Crystal	Symmetry	Case	Theory	Remark	Result
interface of AlxGa1−xN (x = 0.1875) with In0.125Al0.5Ga0.375N (substrate: Al0.1875Ga0.8125N(0001))	-	-	HSE06 + SOC	this method failed a lab check: barrier for holes	hole barrier from the first layer into the second -0.0187 eV
RbTmS2(0001)/AgAlSe2(101)	-	-	r2SCAN+rVV10	-	work of separation 0.213 J/m²; shortest distance across 3.37 Å; interface dipole -2.36 eV
YB2(11-20)/InGaSb2(100) [zincblende (110)]	-	-	r2SCAN+rVV10	-	shortest distance across 2.07 Å; interface dipole -1.23 eV
Sr2NBr(0001) on top of hexagonal MoTe2(0001)	-	-	r2SCAN+rVV10 with HSE06 band edges	-	valence offset (film less substrate) -0.671 eV; conduction offset (film less substrate) 0.999 eV
GaN with an amorphous Al0.8Mg0.2O1.02N0.25 overlayer	-	-	r2SCAN	a learned potential made the glass	insulator density 2.90 g/cm³; insulator's optical permittivity 2.99
BAs(111)B on top of Th3N4(0001)	-	-	r2SCAN+rVV10 with HSE06 band edges	-	valence offset (film less substrate) 1.92 eV; conduction offset (film less substrate) 1.44 eV
Fm-3m Rb2Te(110) on I-42d CuInSe2(110)	-	-	r2SCAN+rVV10	-	work of separation 0.636 J/m²; shortest distance across 2.84 Å; interface dipole -2.13 eV
Li(100)/TiGe2(111)	-	-	r2SCAN+rVV10	-	work of separation 2.10 J/m²; shortest distance across 2.47 Å; contact potential -1.40 eV
Ac(110)/P2O5(100)	-	-	r2SCAN+rVV10	-	shortest distance across 2.35 Å; interface dipole -2.41 eV
BaMg5Zn2	#71	-	r2SCAN	-	density 3.25 g/cm³; energy above competing phases 4 meV/atom; cohesive energy 1.82 eV/atom; states at Fermi level 0.48 per eV per atom
F-43m InP(100) on P63/mmc AgAlO2(10-10), fit 2	-	-	r2SCAN+rVV10	-	work of separation 0.783 J/m²; shortest distance across 2.16 Å; interface dipole 0.138 eV
MgPd(110)/As2Se3(010)	-	-	r2SCAN+rVV10	this method failed a lab check: work of separation	work of separation 1.01 J/m²
HfSi(110) deposited on hexagonal MoTe2(0001)	-	-	r2SCAN+rVV10 with HSE06 band edges	this method failed a lab check: a barrier's change between two metals on one substrate	electron barrier 0.252 eV; hole barrier 0.957 eV
I4/mmm WSi2(001) on Pm-3m Ca3SnO(100)	-	-	r2SCAN+rVV10 with HSE06 band edges	this method failed a lab check: a barrier's change between two metals on one substrate	electron barrier 0.694 eV; hole barrier -0.453 eV
PbClF(001)/Ag5SbS4(010)	-	-	r2SCAN+rVV10	-	work of separation 0.381 J/m²; shortest distance across 3.02 Å; interface dipole 0.0930 eV
TiAl3(112)/Ge2ON2(110)	-	-	r2SCAN+rVV10	this method failed a lab check: work of separation	work of separation 2.40 J/m²
Ni3FeS4	P-43m	(110) surface	r2SCAN	-	surface energy 0.66 J/m2
Fm-3m NdS(100) on P42/mnm SnO2(110)	-	-	r2SCAN+rVV10	-	shortest distance across 2.18 Å; interface dipole -3.50 eV
SrZnF4(112) on top of MnS(100)	-	-	r2SCAN+rVV10 with HSE06 band edges	-	valence offset (film less substrate) -4.35 eV; conduction offset (film less substrate) 0.488 eV
Ti(0001)/Mg4Nb2O9(0001)	-	-	r2SCAN+rVV10	-	shortest distance across 1.97 Å; interface dipole 3.02 eV
La2O4Zn	#62	-	an optimally tuned hybrid (PBE-based)	-	tuned share of exact exchange at short range 23.9 %; spread of the Wannier function that it's tuned on 1.59 Å²
Er5Si3 contact to Ge(100)	-	-	r2SCAN	-	interface energy -0.603 J/m²
Au(100) deposited on CaO2(001)	-	-	r2SCAN+rVV10 with HSE06 band edges	this method failed a lab check: a barrier's change between two metals on one substrate	electron barrier 2.92 eV; hole barrier 2.19 eV
Zr5Te4(100)/Cu(111)	-	-	r2SCAN+rVV10	-	work of separation 1.18 J/m²; shortest distance across 2.48 Å; contact potential -1.46 eV